IrPdBi6 (R-3) | r2SCAN+rVV10 | interband imaginary permittivity ε″ at 0.5 eV: 116 | interband imaginary permittivity ε″ at 0.75 eV: 92 | interband imaginary permittivity ε″ at 1 eV: 72 | interband imaginary permittivity ε″ at 1.25 eV: 49 | interband imaginary permittivity ε″ at 1.5 eV: 41 | interband imaginary permittivity ε″ at 2 eV: 23
TiCoRuGa (F-43m) | r²SCAN | interband imaginary permittivity ε″ at 3 eV: 26 | interband imaginary permittivity ε″ at 5 eV: 12